ωB97M-V//r2SCAN+rVV10 run on XeF2 adsorbed on hydroxylated β-Ga2O3(010) with 5.8 terminal OH and 5.8 bridging OH per nm², undissociated, 0.73 molecules/nm² (remark: not checked against measurements; at best metastable, as a reacted form is lower in r2SCAN+rVV10) finished: electronic adsorption energy ΔE_ads, exothermic negative = -0.78 eV
LAK ΔSCF on r2SCAN geometries run on a-GaZnO (Ga:Zn = 2:1), O atom (of a hydroxyl; neighbours Zn at 2.02 Å (which has 4 O), Zn at 2.11 Å (5 O), Ga at 2.23 Å (4 O); H at 0.967 Å; 0.97 Å from the defect) at interstitial H (charge -1; as a hydroxyl; nearest metals Ga at 2.5 Å, Zn at 2.5 Å, Zn at 2.5 Å, Ga at 3.0 Å and Ga at 3.0 Å) (remark: a learned potential made the glass; metals trap two of the electrons; includes a lasting rearrangement of the glass; without the cell's charged background, about 0.2 eV higher per unit of positive charge) finished: XPS chemical shift ΔE_b of the O 1s level relative to its mean in the defect-free film = 0.49 eV
r2SCAN on r2SCAN+rVV10 geometries run on TiN(100) (clean surface), surface Ti atom (bonded to 5 N and H; 0.1 Å below the adsorbate-free surface's top heavy atom) beside the adsorbed product of the step SiH2(NEt2)2 → SiH2(NEt2)* + NEt2*, adsorbate coverage of 0.86 per nm² (remark: the program warned about the relaxation's electronic state; the product may have lower forms) finished: ground-state Bader charge of Ti = 1.75 e, Bader charge of Ti with the core hole (hole charge included) = 1.37 e
DD-PBE0 run on N on O's site in amorphous In-Zn oxide (In:Zn = 1:2), at an O site originally bonded to Zn at 2.00 Å, In at 2.08 Å, Zn at 2.09 Å, In at 2.09 Å (remark: a learned potential made the glass; not checked against measurements, and a related check on crystals missed; one site in one model; may include the glass's own relaxation; a lower form of another sort isn't counted) finished: (1+/1-) charge transition level below the CBM = 0.44 eV
DFT (LDA) run on a bilayer of GaSe-type Ga2SSe (S-Ga-Ga-Se from the bottom) on SnS2 in AbC CaaC stacking, sites lettered from the bottom, anions in capitals, strained to a common lattice (remark: not checked against measurements) finished: energy relative to AbC AbbA stacking = 66.95 meV per unit cell, distance from the top atomic plane of the lower layer to the bottom atomic plane of the upper layer = 3.673 angstrom, electrostatic potential jump from the vacuum below to the vacuum above = 243.4 mV
DFT (r2SCAN) run on SiC in F-43m, cubic, V on Si's site at the C core of the 30° Shockley partial, Burgers vector 1/6⟨112⟩, line along ⟨110⟩, glide plane (111), core structure: glide set, with its core atoms paired along the line, one defect per 12.3 Å of line (remark: this method missed its lab check in Si) finished: E_b to the dislocation (E_b > 0 attractive), E_F − E_VBM = 0.49 eV = 0.43 eV, E_b to the dislocation (E_b > 0 attractive), E_F − E_VBM = 1.72 eV = 0.79 eV
DFT (r2SCAN) run on substitutional sodium on an ruthenium site in a-Ru37Ta37N26, site-averaged (remark: not checked against measurements; a learned potential made the glass; only 1 site gave a value; sites were chosen for an easy hop of the host's atom) finished: impurity–vacancy binding energy with a neighboring V_Ru (positive values mean attraction) = 0.32 eV
r2SCAN on HSE06 geometries run on hafnon (HfSiO4), Y_Hf, charge 0, spin 1/2, about C1 symmetry, nucleus: Si with 4 O at 1.61 to 1.66 Å, 2.91 Å from the atom with the most spin (remark: the defect's images may have set the spin's place; the isotropic part lacks core polarization) finished: isotropic ²⁹Si hyperfine parameter A_iso = 13.6 MHz, ²⁹Si dipolar hyperfine coupling T (A∥ = a_iso + 2T) = -0.50 MHz
hybrid DFT (HSE06) run on wurtzite AlN in P6_3mc, hexagonal, (Sc_Al–O_N) defect complex, lowest formation energy configuration for each q (remark: not checked against measurements) finished: (+1/0) charge transition level above the VBM at -1.5% hydrostatic volume change = 4.842 eV, (+1/0) charge transition level above the VBM at +1.5% hydrostatic volume change = 4.762 eV, ε(+1/0) − E_VBM at -2% biaxial (001) strain = 4.966 eV, ε(+1/0) − E_VBM at +2% biaxial (001) strain = 4.598 eV, defect level E(+1/0) − E_v in the most stable orientation, uniaxially stressed along [100] to -1% strain = 4.851 eV, defect level E(+1/0) − E_v in the most stable orientation, uniaxially stressed along [100] to +1% strain = 4.768 eV
DFT (r2SCAN) run on amorphous Ga-Zn oxide (Ga:Zn = 5:1), O atom (bonded to 3 Ga; 3.63 Å from the defect) at an O vacancy holding one H (charge +1; as H on metal; the missing O was bonded to 3 Ga; nearest metals Ga at 1.8 Å, Ga at 2.1 Å, Ga at 2.9 Å, Ga at 3.1 Å and Ga at 3.7 Å) (remark: not checked against measurements; a learned potential made the glass; includes a lasting rearrangement of the glass; without the cell's charged background, about 0.2 eV higher per unit of positive charge; with the core hole its sign may differ) finished: initial-state oxygen 1s core-electron binding energy minus its mean value in the film without defects = -0.12 eV, initial-state chemical shift of the O 1s XPS binding energy from the same atom's defect-free value = -0.13 eV
LC-ωPBE-D3(BJ)/SMD//B3LYP-D4 run on H3PO4-assisted hydrolysis of the Si-O bond of Si(CF3)(OH)2-OSiH3 in water (cluster model of a low-k film or silane monolayer), 3 extra explicit H2O, [etchant] = 1 M, associative pathway (remark: this method missed its lab check) finished: Gibbs free energy barrier at 25 °C (largest rise from the reactants or any preceding minimum) = 52.8 kJ/mol, log10(k_Eyring/s⁻¹) per bond at 25 °C with 1 mol/L etchant = 3.5
ωB97X-V run on pre-reaction complex of Ni(acac)2 with CH3CH(CH3)OH in the gas-phase protolysis giving Ni(CH3CH(CH3)O)(acac) and Hacac, triplet; Hacac: acetylacetone (enol), acac: acetylacetonate finished: Hirshfeld charge of the first reactant fragment = -0.13 e, spin density summed over the first reactant's atoms = 1.97
ωB97M-V on a saddle from the learned potential OrbMol-v2 run on gas-phase ligand exchange between Zr(C2H5)Cl3 and Zn(C2H5)2 to form Zr(C2H5)2Cl2 and Zn(C2H5)Cl (remark: not checked against measurements; DFT didn't confirm this saddle) finished: relative electronic energy ΔE of the singlet TS (separated reactants as zero) = -22.9 kJ/mol
harmonic transition-state theory on optB88-vdW//rev-vdW-DF2 run on reaction Ru(C2H5)Cp(CO)2* → RuCp(CO)2* + C2H5* on Ru(10-15) precovered with 4.1 C2H5 per nm², 1.69 nm² of surface per periodic cell (remark: the same calculation in rev-vdW-DF2 missed its lab check on clean surfaces' barriers; may be too fast, as any rise to the separated fragments isn't counted) finished: log10 of the forward rate constant in s⁻¹ at 200 °C = 7.3, log10 of the forward rate constant in s⁻¹ at 300 °C = 8.4, log10 of the forward rate constant in s⁻¹ at 400 °C = 9.2
DFT (r2SCAN) run on interstitial Rh solute atom in hydrogenated amorphous silicon carbonitride SiCN:H (21% H), net charge +3, mean of per-cell minimum-energy sites (remark: the glass is a bond-switching model; the guest binds to a flaw of the glass in some cells) finished: QTAIM charge of Rh = -0.15 e, total spin moment of the cell = 0.0 μ_B
r2SCAN-D4//ωB97X-D3(BJ) run on protolytic elimination of CH3CHCH2 from Rh(CH2CHCH2)3 + CH3CH2OH to form Rh(CH2CHCH2)2(CH3CH2O) in the gas phase (remark: the same calculation in ωB97M-V missed its lab check on activation energies; the saddle lies below the separated products) finished: activation enthalpy at 298 K relative to the separated reactants on the singlet surface = 25.1 kJ/mol
r2SCAN+rVV10 on rev-vdW-DF2 geometries run on α-quartz SiO2(0001) with 9.7 geminal silanols per nm², ordered monolayer of the aminosilane C10H16F9NSi (O-H* + R-SiMe2(NMe2) → O-SiMe2R* + HNMe2, R = 1H,1H,2H,2H-perfluorohexyl), 2.44 molecules per nm², 2 per cell (remark: not checked against measurements) finished: per-molecule reaction energy ΔE_r (from the uncoated surface and gaseous reactant, ΔE_r < 0 favorable) = -0.96 eV
DD-PBE0 run on O interstitial in amorphous In-Ga-Zn-O (In:Ga:Zn = 1:2:1), at a site where it rests at charge 0 as a peroxide ion, with O bonded to In at 2.11 Å, In at 2.21 Å, and O bonded to Zn at 2.03 Å, Zn at 2.21 Å, In at 2.25 Å (remark: a learned potential made the glass; not checked against measurements, and a related check on crystals missed; a single hole may be bound too weakly; one site in one model) finished: (0/1-) charge transition level below the CBM = 0.52 eV, (1-/2-) charge transition level below the CBM = 1.90 eV, (0/1-) charge transition level above the VBM = 3.32 eV, (1-/2-) charge transition level above the VBM = 1.94 eV
PW6B95-D3(BJ)//ωB97X-D3(BJ) (ωB97X-V for some structures) run on intermediate formed when MoOF4 undergoes gas-phase ligand exchange with Al(C2H5)3 to yield MoO(C2H5)F3 and Al(C2H5)2F, spin singlet, original and newly formed bonds coexisting (remark: not checked against measurements) finished: H(298 K) − ΣH(free reactants, 298 K) = -75.2 kJ/mol
ωB97M-V//r2SCAN+rVV10 run on LaF3 (0001), ligand transfer F* + TaCl5 → Cl* + TaFCl4, which hands Cl to a top La atom (originally bonded to 9 F), simulation cell with a 1.33 nm² cross-section parallel to the surface (remark: not checked against measurements; other bonds change too) finished: adsorption energy of the unreacted molecule (negative = exothermic) = -2.02 eV, reaction energy from the separated reactants to the separated products = -0.54 eV, reaction energy before product desorption, relative to the separated reactants = -2.60 eV, E_des of the gaseous product = 2.06 eV
DFT (r2SCAN) run on amorphous In-Ga-Zn-O (In:Ga:Zn = 5:1:6), O atom (bonded to 4 In; to 3 In without the defect; 3.04 Å from the defect) at an O vacancy (charge 0; the missing O was bonded to 3 In; nearest metals In at 1.5 Å, In at 2.2 Å, In at 2.6 Å, In at 3.5 Å and Zn at 3.5 Å) (remark: such values missed their lab check; a learned potential made the glass; includes a lasting rearrangement of the glass) finished: nuclear quadrupole coupling constant C_Q of ¹⁷O = -2.98 MHz, quadrupole asymmetry parameter η = 0.73
RPBE//r2SCAN+rVV10 run on Si(100) 2×1 with both atoms of every dimer bearing one Cl, etch step (*Ge)(*Si)(*SiCl)SiCl + Cl(g) → (*Ge)(*SiCl)SiCl2 + *Si• (Cl• breaking the Si-Si back bond; Ge in place of one of the site's Si neighbours), simulation cell with a 1.18 nm² cross-section parallel to the surface (remark: not checked against measurements; without the halogen atom's spin-orbit coupling) finished: adsorption energy of the unreacted molecule (negative = exothermic) = -0.14 eV, reaction energy ΔE_r from the isolated reactants to the product = -0.72 eV
hybrid DFT (HSE06) run on hexagonal La2O3 in P-3m1, trigonal, (Si_La–Ge_La) defect complex, charge -1, spin 1/2, about C1 symmetry, nucleus: La with 7 O at 2.32 to 2.75 Å, 3.86 Å from the atom with the most spin (remark: this charge is never the stable one; the isotropic part lacks core polarization) finished: A_iso(¹³⁹La) = 9.46 MHz, anisotropic ¹³⁹La hyperfine coupling constant b (A∥ = a + 2b) = 1.68 MHz
G0W0@ωB97X-D3(BJ)//ωB97X-D3(BJ) run on gaseous Mo(EtCp)(CO)(NO), name: carbonyl(ethylcyclopentadienyl)(nitrosyl)molybdenum (remark: not checked against measurements) finished: IE of occupied level 19, numbered from the top with degenerate levels merged = 20.6 eV, IE of occupied level 20, numbered from the top with degenerate levels merged = 22.8 eV, IE of occupied level 21, numbered from the top with degenerate levels merged = 24.9 eV, IE of occupied level 22, numbered from the top with degenerate levels merged = 27.3 eV, IE of occupied level 23, numbered from the top with degenerate levels merged = 33.5 eV, IE of occupied level 24, numbered from the top with degenerate levels merged = 34.3 eV